{"formula": "hexagonal ZrTiCSe", "sg": "P6̄m2, #187", "case": "neutral Nᵢ center, 32-atom simulation cell", "xc": "HSE12s", "near-Fermi-level density of states (DOS, window half-width ≈ 0.4 eV) [states/eV per atom]": 0.244}
{"formula": "monoclinic Hf₃Cu₆Ga₅", "sg": "C2/m, #12", "xc": "AM05", "near-Fermi-level density of states (DOS, window half-width ≈ 0.4 eV) [states/eV per atom]": 0.415}
{"formula": "Nb2Pd9Bi", "sg": "P4/mmm", "case": "neutral Pd-on-Nb antisite, 24-atom cell", "xc": "r2SCAN+SOC", "near-Fermi-level density of states (DOS, window half-width ≈ 0.4 eV) [states/eV per atom]": 0.488}
{"formula": "monoclinic Fe₅Co₇Pt₂", "sg": "C2/m, #12", "xc": "DFT (r2SCAN)", "near-Fermi-level density of states (DOS, window half-width ≈ 0.4 eV) [states/eV per atom]": 0.578, "near-EF spin polarization [%]": -55.05, "highest spin magnetic moment among all atomic sites [μB]": 3.093}
{"formula": "tetragonal Bi₂CuO₄", "sg": "P4/ncc, #130", "case": "Ni_Bi center, 1 in every 8 substituted", "xc": "hybrid DFT (HSE06)", "remark": "not the ground state", "near-Fermi-level density of states (DOS, window half-width ≈ 0.4 eV) [states/eV per atom]": 0.038, "near-EF spin polarization [%]": 93.84, "net spin magnetization integrated over the cell [μB]": 5, "highest spin magnetic moment among all atomic sites [μB]": 1.669}
{"formula": "monoclinic Ge₂Si₁₃C", "sg": "Cm, #8", "case": "neutral V_Si center (site 2 of 13), 32-atom simulation cell", "xc": "DFT (r2SCAN)", "near-Fermi-level density of states (DOS, window half-width ≈ 0.4 eV) [states/eV per atom]": 0.139}
{"formula": "trigonal Hf₃Zr₃C₄N₂", "sg": "P3̄m1, #164", "case": "neutral V_Zr center (next to 3 C and 3 N), 36-atom simulation cell", "xc": "HSEsol", "near-Fermi-level density of states (DOS, window half-width ≈ 0.4 eV) [states/eV per atom]": 0.107}
{"formula": "hexagonal Sc₃GaO", "sg": "P6₃/mmc, #194", "case": "Al_Ga center, 1 in every 6 substituted", "xc": "DFT-PBEsol", "near-Fermi-level density of states (DOS, window half-width ≈ 0.4 eV) [states/eV per atom]": 0.793}
{"formula": "Ti3TaAl8", "sg": "Amm2", "case": "neutral Ti vacancy (site 2 of 3), 36-atom cell", "xc": "SCAN", "near-Fermi-level density of states (DOS, window half-width ≈ 0.4 eV) [states/eV per atom]": 0.436}
{"formula": "tetragonal Ta₃Si₂", "sg": "P4/mbm, #127", "xc": "rSCAN", "near-Fermi-level density of states (DOS, window half-width ≈ 0.4 eV) [states/eV per atom]": 0.513}
{"formula": "monoclinic Sc₂Zn₂Si", "sg": "C2/m, #12", "xc": "DFT-PBEsol", "near-Fermi-level density of states (DOS, window half-width ≈ 0.4 eV) [states/eV per atom]": 0.639}
{"formula": "Hf2Pt3Ni3", "sg": "P63/mmc", "case": "neutral Ni vacancy, 48-atom cell", "xc": "DFT (r2SCAN)", "near-Fermi-level density of states (DOS, window half-width ≈ 0.4 eV) [states/eV per atom]": 0.216}
{"formula": "tetragonal Ta₄CuTe₄Se₄", "sg": "I4̄m2, #119", "xc": "optPBE-vdW", "near-Fermi-level density of states (DOS, window half-width ≈ 0.4 eV) [states/eV per atom]": 0.679}
{"formula": "bcc Au", "case": "Sn_Au center, 1 in every 54 substituted", "xc": "DFT (r2SCAN)", "near-Fermi-level density of states (DOS, window half-width ≈ 0.4 eV) [states/eV per atom]": 0.305}
{"formula": "tetragonal Nb₅B₂P", "sg": "I4/mcm, #140", "xc": "MN15-L", "near-Fermi-level density of states (DOS, window half-width ≈ 0.4 eV) [states/eV per atom]": 0.280}
{"formula": "Mg5Sc6Al", "sg": "Cmmm", "case": "neutral Sc vacancy (next to 1 Al, 7 Mg and 6 Sc), 36-atom cell", "xc": "DFT-PBEsol", "near-Fermi-level density of states (DOS, window half-width ≈ 0.4 eV) [states/eV per atom]": 1.018}
{"formula": "monoclinic Ta₃V₂S₈", "sg": "C2/m, #12", "xc": "DFT-PBEsol", "near-Fermi-level density of states (DOS, window half-width ≈ 0.4 eV) [states/eV per atom]": 0.640, "near-EF spin polarization [%]": 11.97, "highest spin magnetic moment among all atomic sites [μB]": 0.515}
{"formula": "YSc2ZrSb2", "sg": "I4mm", "case": "W substituting for Zr, 1 in 5", "xc": "hybrid DFT (HSE06)", "near-Fermi-level density of states (DOS, window half-width ≈ 0.4 eV) [states/eV per atom]": 0.642}
{"formula": "tetragonal Nb₅Se₄", "sg": "I4/m, #87", "case": "Ga_Nb center (7-fold site), 1 in every 15 substituted", "xc": "HISS", "near-Fermi-level density of states (DOS, window half-width ≈ 0.4 eV) [states/eV per atom]": 0.360}
{"formula": "cubic Ta₃Sn", "sg": "Pm3̄n, #223", "xc": "DFT (r2SCAN)", "near-Fermi-level density of states (DOS, window half-width ≈ 0.4 eV) [states/eV per atom]": 0.944}
{"formula": "orthorhombic Ge₂Si₅C", "sg": "Amm2, #38", "case": "neutral Hᵢ center, 32-atom simulation cell", "xc": "DFT (r2SCAN)", "near-Fermi-level density of states (DOS, window half-width ≈ 0.4 eV) [states/eV per atom]": 0.147}
{"formula": "Nb3Au", "sg": "Pm-3n", "case": "Mo substituting for Au, 1 in 8", "xc": "hybrid DFT (HSE06)", "near-Fermi-level density of states (DOS, window half-width ≈ 0.4 eV) [states/eV per atom]": 0.889}
{"formula": "hexagonal HfV₆P₄", "sg": "P6̄m2, #187", "case": "neutral Vac_V center (11-fold site), 33-atom simulation cell", "xc": "MS0", "remark": "doubtful: the average over energy may be far from the value at the Fermi level itself, and can even change the other way", "near-Fermi-level density of states (DOS, window half-width ≈ 0.4 eV) [states/eV per atom]": 0.759}
{"formula": "TiAl2", "sg": "Cmmm", "xc": "rMS-RPBEl", "near-Fermi-level density of states (DOS, window half-width ≈ 0.4 eV) [states/eV per atom]": 0.464}